Simulation summary

formula  symmetry  case  functional  remark  result
L11 NiCu  R-3m  (11-20) surface, 6.2 Å film  PBEsol  -  average nearest-neighbor distance 2.394 Å; film thickness (nucleus to nucleus) 4.921 Å; shortest interatomic distance d_min 2.336 Å
InSbTe3  R3m  2D sheet, layer number N = 1  PBE+D3(BJ)  -  average nearest-neighbor distance 2.975 Å; separation of the outermost nuclei along the surface normal 7.133 Å; a 4.250 Å
Ni3Sn (0001)  P63/mmc  thickness t = 10.5 Å  PBEsol  -  average nearest-neighbor distance 2.514 Å; film thickness (nucleus to nucleus) 8.714 Å; shortest interatomic distance d_min 2.478 Å
BiSbSeTe2  C2/m  2D sheet, 2-layer-thick film  PBE+D3(BJ)  -  average nearest-neighbor distance 2.999 Å; separation of the outermost nuclei along the surface normal 17.11 Å; mean interlayer distance 9.913 Å
B2 potassium iodide (110)  -  thickness t = 15.4 Å  PBE  -  average nearest-neighbor distance 3.710 Å; film thickness (nucleus to nucleus) 12.36 Å; shortest interatomic distance d_min 3.650 Å
ordered Mg0.5Zn0.5O (11-20)  P3m1  thickness t = 6.5 Å  r2SCAN  -  average nearest-neighbor distance 1.904 Å; film thickness (nucleus to nucleus) 4.958 Å; shortest interatomic distance d_min 1.866 Å
Si3C (11-20)  R3m  thickness t = 6.6 Å  PBEsol  -  average nearest-neighbor distance 1.983 Å; film thickness (nucleus to nucleus) 6.451 Å; shortest interatomic distance d_min 1.828 Å
chalcopyrite magnesium silicon phosphide (110)  I-42d  thickness t = 8.1 Å  PBEsol  -  average nearest-neighbor distance 2.280 Å; film thickness (nucleus to nucleus) 6.881 Å; shortest interatomic distance d_min 2.128 Å
Ti4O5 (100)  I4/m  thickness t = 13.3 Å  PBE  -  average nearest-neighbor distance 2.013 Å; film thickness (nucleus to nucleus) 12.51 Å; shortest interatomic distance d_min 1.913 Å
iron monoboride (001)  Cmcm  thickness t = 8.8 Å  PBE  -  average nearest-neighbor distance 1.942 Å; film thickness (nucleus to nucleus) 7.292 Å; shortest interatomic distance d_min 1.778 Å
FeS  P4/nmm  sheet, 5 layers  PBE+D3(BJ)  doubtful  average nearest-neighbor distance 2.169 Å; separation of the outermost nuclei along the surface normal 22.11 Å; mean interlayer distance 4.910 Å
NbSiAs  P4/nmm  (100) surface, 3.5 Å film  PBE  -  average nearest-neighbor distance 2.521 Å; film thickness (nucleus to nucleus) 1.695 Å; shortest interatomic distance d_min 2.441 Å
CsNaCl2  R-3m  (11-20) surface, 8.9 Å film  PBE  -  average nearest-neighbor distance 2.882 Å; film thickness (nucleus to nucleus) 8.184 Å; shortest interatomic distance d_min 2.694 Å
ScInO3 (0001)  R-3  thickness t = 19.1 Å  r2SCAN  -  average nearest-neighbor distance 2.073 Å; film thickness (nucleus to nucleus) 17.14 Å; shortest interatomic distance d_min 1.987 Å
HfW2TiO8  Cmmm  (010) surface, 10.3 Å film  PBEsol  -  average nearest-neighbor distance 1.957 Å; film thickness (nucleus to nucleus) 9.949 Å; shortest interatomic distance d_min 1.852 Å
ZrSn2S6  C2/m  2D sheet, 2-layer-thick film  r2SCAN+D3(BJ)  -  average nearest-neighbor distance 2.560 Å; separation of the outermost nuclei along the surface normal 8.902 Å; mean interlayer distance 5.963 Å